Computed values

amorphous InGaZnO4 (cooled at 270 K/ps), O atom (bonded to 1 Ga and 2 Zn; to 2 Ga and 2 Zn without the defect; 3.25 Å from the defect) at an O vacancy (charge 0; the missing O was bonded to 1 In, 1 Ga and 1 Zn; nearest metals Zn at 1.3 Å, Ga at 2.0 Å, In at 2.4 Å, Ga at 3.2 Å and Ga at 3.5 Å) by r2SCAN meta-GGA (remark: such values missed their lab check; a learned potential made the glass) => oxygen-17 quadrupolar coupling C_Q 4.99 MHz, asymmetry parameter of the nuclear quadrupole interaction 0.72